Computed values

- Zr2Ta2MoC5 [No. 44], (010)-oriented surface, thickness t = 6.8 Å: PET-OMat-S (machine-learned potential) surface energy σ 1.28 J m-2
- Au2Al [No. 62], (001)-oriented surface, thickness t = 17.7 Å: r²SCAN+SOC (remark: doubtful: it includes the strain energy of another functional's geometry) surface energy σ 1.23 J m-2
- TiCoGeSi [No. 31], (100)-oriented surface, thickness t = 5.7 Å: PBEsol surface energy σ 1.64 J m-2
- V4AlSe8 [F-43m], (001) surface, 5.0 Å film: r2SCAN (remark: doubtful: the reference from which the result counts may be unsound) surface energy σ 0.22 J m-2
- TiTaFeCo [F-43m], (110) surface, 8.4 Å film: r2SCAN (remark: doubtful) surface energy σ 2.56 J m-2
- CoPdNi3 [R3m], (11-20) surface, 6.3 Å film: LDA (remark: doubtful: it includes the strain energy of another functional's geometry) surface energy σ 2.76 J m-2
- MoNiB2 [P21/m], (110) surface, 11.6 Å film: PBEsol surface energy σ 2.99 J m-2
- KAsF6 [No. 12], (010)-oriented surface, thickness t = 11.5 Å: LDA (remark: doubtful: it includes the strain energy of another functional's geometry) surface energy σ 0.12 J m-2
- TaSi [No. 198], (001)-oriented surface, thickness t = 10.0 Å: BEEF-vdW surface energy σ 2.37 J m-2
- VW8Mo4 [No. 166], (10-11)-oriented surface, thickness t = 11.4 Å: PET-OMAD-S (machine-learned potential) surface energy σ 3.67 J m-2
- Ag3Br2Cl2 [No. 2], (100)-oriented surface, thickness t = 7.8 Å: PBEsol surface energy σ 0.21 J m-2
- Mg6Pt2Ag [No. 164], (10-10)-oriented surface, thickness t = 15.9 Å: WC (remark: doubtful: it includes the strain energy of another functional's geometry) surface energy σ 1.25 J m-2
- MnN [No. 87], (110)-oriented surface, thickness t = 10.5 Å: PBEsol surface energy σ 0.99 J m-2
- Ni3AuSb8 [R-3], (0001) surface, 3.6 Å film: r²SCAN+rVV10 surface energy σ 0.69 J m-2
- Sc3S2 [No. 166], (11-20)-oriented surface, thickness t = 5.3 Å: MACE-MPA-0 (machine-learned potential) surface energy σ 0.95 J m-2
- Sc6O5 [No. 12], (010)-oriented surface, thickness t = 9.4 Å: MACE-MPA-0 (machine-learned potential) surface energy σ 1.35 J m-2
- Ni2Cu [No. 141], (001)-oriented surface, thickness t = 5.2 Å: PET-OMat-S (machine-learned potential) surface energy σ 2.05 J m-2
- VCoSi [No. 166], (11-20)-oriented surface, thickness t = 7.5 Å: SevenNet-0 (machine-learned potential) surface energy σ 1.91 J m-2
- NbFeNi2 [No. 139], (100)-oriented surface, thickness t = 3.6 Å: PET-OMat-S (machine-learned potential) surface energy σ 2.34 J m-2
- Co3Ni [Pmmn], (100) surface, 7.9 Å film: MACE-MPA-0 (machine-learned potential) surface energy σ 2.14 J m-2
- half-Heusler VRuSb [No. 216], (110)-oriented surface, thickness t = 12.7 Å: r²SCAN+rVV10 surface energy σ 2.07 J m-2
- rhombohedral Ni3Se2 [No. 155], (10-10)-oriented surface, thickness t = 10.3 Å: r2SCAN surface energy σ 0.96 J m-2
- ZrTiN [No. 31], (100)-oriented surface, thickness t = 4.7 Å: LDA (remark: doubtful: it includes the strain energy of another functional's geometry) surface energy σ 2.72 J m-2
- Y2RhGa3 [P63/mmc], (10-10) surface, 4.7 Å film: r²SCAN+rVV10 surface energy σ 1.36 J m-2
- V2FePt6 [No. 189], (10-10)-oriented surface, thickness t = 6.4 Å: r2SCAN (remark: not the ground state) surface energy σ 2.14 J m-2
- CuSn2GaO4 [No. 12], (100)-oriented surface, thickness t = 16.9 Å: mBEEF (remark: doubtful: it includes the strain energy of another functional's geometry) surface energy σ 0.15 J m-2
- CaAg3In [No. 107], (100)-oriented surface, thickness t = 10.3 Å: rev-vdW-DF2 (remark: doubtful: it includes the strain energy of another functional's geometry) surface energy σ 0.84 J m-2
- K2NaSbO4 [No. 82], (100)-oriented surface, thickness t = 12.2 Å: r2SCAN (remark: doubtful: it includes the strain energy of another functional's geometry) surface energy σ 0.34 J m-2
- TaPt2Ni [Pmmn], (100) surface, 8.8 Å film: PBEsol surface energy σ 2.35 J m-2
- In3PSb2 [No. 8], (010)-oriented surface, thickness t = 20.1 Å: r2SCAN surface energy σ 0.49 J m-2
- YScSb2 [No. 164], (11-20)-oriented surface, thickness t = 12.6 Å: MACE-MPA-0 (machine-learned potential) surface energy σ 0.88 J m-2
- VTaC2 [No. 12], (100)-oriented surface, thickness t = 12.9 Å: r²SCAN+SOC (remark: doubtful: it includes the strain energy of another functional's geometry) surface energy σ 1.48 J m-2